First-principles data

Compound & Space group & Case & Method & IP [eV] \\
\hline
InGaAlAs3 & Imm2 & (010) surface, 6.2 Å film & DFT-PBE & 5.0 \\